Formula & Symmetry & Method & Calculated band gap [eV] \\
\hline
MnN2O6 & Pa-3, no. 205 & HSE06+D3 & 4.5 \\